compound  functional  first reactant's reacting Nb–I bond length [Å]  first-reactant Mayer bond order for the Nb–I bond that undergoes reaction  Hirshfeld atomic charge on niobium in reactant 1 [e]  reacting Si-Cl bond distance in reactant 2 [Å]  second-reactant Mayer bond order for the Si–Cl bond that undergoes reaction  Hirshfeld charge at the Si center of the second reactant [e]
NbI5 + SiCl4 → NbClI4 + SiCl3I (gas-phase ligand exchange)  ωB97X-D3(BJ)  2.60  1.27  0.46  2.02  1.25  0.34